First-principles data

Q: What does r2SCAN give for the (10-11) surface plane of hexagonal V4GeC2As (#187) (outermost layer As, subsurface V and C)?
A: The vacuum work function is 4.68 eV.